Calculated properties

cubic BN (F-43m) with Si on 1.56% of the N sites (1.3×10²¹ cm⁻³), periodic array of neutral dopants, at the undoped r2SCAN lattice, site symmetry 3m, no spin-orbit coupling / HSE06 on r2SCAN geometries (remark: not checked against measurements; another form is close in energy, and other methods may prefer it; one dopant per cell can't show mixed charge states) / host-band free-carrier density normalised to the dopant density 0.00
F-43m InP containing 6.1×10²⁰ cm⁻³ of As_P defects (3.12% of P sites), periodic array of neutral dopants, at the undoped r2SCAN+rVV10 lattice, no spin-orbit coupling / TASK on r2SCAN geometries (remark: not checked against measurements) / host-band free-carrier density normalised to the dopant density 0.00
SiGe (F-43m) with O on 1.56% of the Si sites (3.7×10²⁰ cm⁻³), ordered alloy, periodic array of neutral dopants, at the undoped r2SCAN lattice, site symmetry 3m, no spin-orbit coupling / TASK on r2SCAN geometries (remark: not checked against measurements; another form is close in energy, and other methods may prefer it; one dopant per cell can't show mixed charge states) / host-band free-carrier density normalised to the dopant density 0.00
2H-MoSe2 (P63/mmc) with C on 2.08% of the Se sites (6.7×10²⁰ cm⁻³), bulk layered crystal, periodic array of neutral dopants, at the undoped r2SCAN+rVV10 lattice, no spin-orbit coupling / r2SCAN on r2SCAN+rVV10 geometries (remark: not checked against measurements; one dopant per cell can't show mixed charge states) / host-band free-carrier density normalised to the dopant density 0.00